First-principles data

| Compound | Symmetry | System | Theory | Remark | Result |
|---|---|---|---|---|---|
| clean bixbyite Y₂O₃(111) | - | reaction Y* + 3 HCl(g) + 2 CH3CN(g) → Y vacancy holding 3 H + YCl3(CH3CN)2(g) at a top Y atom (originally bonded to 5 O), surface unit cell of 1.94 nm² | RPBE//r2SCAN+rVV10 | not checked against measurements | ΔE_rxn per atom removed (overall reaction) -2.37 eV |
| non-crystalline In–Ga–Zn oxide with [In]:[Ga]:[Zn] = 10:1:1 | - | O atom (bonded to 4 In; 3.97 Å from the defect) at interstitial H (charge -1; as H on metal; nearest metals In at 1.8 Å, In at 2.6 Å, In at 2.9 Å, In at 3.0 Å and In at 3.1 Å) | LAK on r2SCAN geometries | such values missed their lab check; a learned potential made the glass; the structure isn't a minimum in HSE06; usually not the lowest form at this charge | ¹⁷O QCC (C_Q) -1.46 MHz |
| intermediate in the aqueous cleavage of the Si-H bond of SiH2(OH)-H by water | - | 3 further explicit waters, in pure water, associative path; at this point: adduct | ωB97M-V/SMD//B3LYP-D4 | - | Si–H(leaving group) Wiberg bond index 0.87; net atomic charge of the silicon centre from intrinsic atomic orbitals 1.02 e; q_IAO(leaving H) -0.24 e |
| rutile SnO2 | P42/mnm | In on Sn's site next to N on O's site, charge +3, spin 1/2, about C1 symmetry, nucleus: Sn with 6 O at 2.01 to 2.16 Å, 3.18 Å from the atom with the most spin | r2SCAN on HSE06 geometries | - | site spin magnetisation (Voronoi-cell integration) 0.000 electrons |
| monoclinic HfO2 | P21/c | F on O's site next to Si on Hf's site, charge 0, spin 1/2, on the O site with 3 Hf at a mean 2.08 Å, about C1 symmetry, nucleus: O with 3 Hf at 2.08 to 2.18 Å, 2.44 Å from the atom with the most spin | HSE06 | - | ¹⁷O principal hyperfine coupling constant (smallest in magnitude) -56.9 MHz; intermediate-magnitude principal value of the ¹⁷O hyperfine tensor -57.1 MHz; oxygen-17 hyperfine interaction tensor eigenvalue farthest from zero -77.3 MHz; core contribution to the ¹⁷O Fermi contact term 4.48 MHz |
| the reaction Co(acac)3* + O* → Co(CH3C(O)CHC(CH2)O)(acac)2* + OH* on Co(0001) | - | acac: acetylacetonate | r2SCAN+rVV10//rev-vdW-DF2 | this method puts whole depositions too far uphill; its magnetic state may differ from rev-vdW-DF2's | reaction energy E_rxn, non-interacting separate adsorbates -0.32 eV |
| TiN(111), with a full layer of NH in the places of the next N | - | surface Ti atom (bonded to 3 N, and to O and C of the adsorbate; 0.8 Å above the adsorbate-free surface's top heavy atom) beside intact adsorbed hexafluoroacetylacetone (enol), coverage 1.08 per nm² | r2SCAN ΔSCF on r2SCAN+rVV10 geometries | its lab check passed, but had no case like this; an idealized termination; its calibration, in a metal, may not carry over; a bond of the surface opens | Ti 2p3/2 BE (vs. EF, one-point calibration to experiment) 455.38 eV |
| the reactant complex of the gas-phase oxidative addition Ir(Me-amd)(CO) + SiH2Cl2 → Ir(Me-amd)(SiH2Cl)Cl(CO) | - | singlet; Me-amd: N,N'-dimethylacetamidinate | PW6B95-D3(BJ)//ωB97X-D3(BJ) | not checked against measurements | H(298 K) − ΣH(free reactants, 298 K) -23.0 kJ mol⁻¹ |
| initially bare Si(100), with buckled dimers (p(2×2)), after adsorbing 13.5 I per nm² | - | removal of one surface atom as SiI4(g), 1.18 nm² cell | r2SCAN+rVV10 | not checked against measurements; a rebuilt layer, which a real surface needn't reach; an upper bound | lowest-energy removal cost among the sites examined, any ligands taken off the surface -0.02 eV |
| Al substituting for Co at the coincidence interface of Si-terminated CoSi2(111) with Ru(0001) | - | one solute atom per 0.86 nm², matched at 7:13 surface cells, rotated by 5.2°, Ru strained by 2% and 2% | r²SCAN | not checked against measurements; an idealized interface, with no sites tried inside the Ru; the conductor would break within itself first | E_seg^FS from substitutional bulk CoSi₂ to the Ru fracture surface (negative = favorable) -1.61 eV |
| B1 MgO | - | carbon substitutional on oxygen, N↑ − N↓ equivalent to 1 μB at q = +3 and 2 μB at q = +2, higher-lying local minimum at q = +3 | HISS | it has rearranged away from the named sites; one charge is never the lowest (negative U) | total mass-weighted distortion ΔQ (+3/+2) 5.71 amu^½ Å; largest atom displacement on changing charge state, +3/+2 1.07 Å |
| Rh | Fm-3m | in shear on (110) along [1-10], other stresses relaxed | r²SCAN | run without spin, though a magnetic state lies lower at the highest stress; past the first instability in r2SCAN | strain normal to the shear plane at 17.5% shear strain -0.2 %; strain normal to the shear plane at 21% shear strain -0.5 %; strain normal to the shear plane at 22.5% shear strain -0.7 %; strain normal to the shear plane at 24.5% shear strain -1.0 %; strain normal to the shear plane at 28% shear strain -2.5 % |